| Formula | Symmetry | Case | Theory | Result |
|---|---|---|---|---|
| Ge2Sb4S3Te5 | Pm | - | rev-vdW-DF2 | cell volume per atom 28.3 Å³ per atom |
| In2TeSe | C2/m | sheet, 2 layers | rev-vdW-DF2 | cleavage energy 0.39 J/m^2 |